| formula | symmetry | functional | remark | energy of mixing from HfNb3O8 and HfW3O8 in the Pmmm structure [meV/atom] |
|---|---|---|---|---|
| HfNb2WO8 | Pmmm | DFT-r2SCAN | doubtful: it includes the strain energy of another functional's geometry | 4.395 |